Calculations on the etch step (*Si)2SiBr2 + Br(g) → (*Si)SiBr3 + *Si• (Br• breaking the Si-Si back bond; once the site has reacted with 1 Br2) on mono-Br-terminated Si(100)-(2×1) (one Br bonded to each dimer atom) (in-plane supercell area: 1.18 nm2) with RPBE//r2SCAN+rVV10 (remark: not checked against measurements; includes the strain of a crowded layer; its electronic state is in doubt; one ligand starts as a bridge to another atom; other bonds change too; without the halogen atom's spin-orbit coupling) yield a pre-reaction adsorption energy, negative for a bound state of -0.15 eV.
Calculations on the reaction O-GaEt2* + H2O → O-GaEt(OH)* + C2H6 (co-reactant's ligand exchange; following O-H* + GaEt3 → O-GaEt2* + C2H6; the grafted Ga is bonded to one O and one OH of the surface) on α-cristobalite SiO2(101) with 4.9 single silanols per nm² (1.63 nm² cell) with ωB97M-V//r2SCAN+rVV10 (remark: not checked against measurements) yield an adsorption energy prior to reaction, negative for binding of -0.84 eV, a net reaction energy including product desorption, from separated reactants to separated products of -0.57 eV, an energy change from the separated reactants to the separated products, at the energetically preferred site found of -1.09 eV, a product-complex energy relative to the separated reactants (products adsorbed, not yet desorbed) of -0.77 eV and an energy required to desorb the gaseous product of 0.20 eV.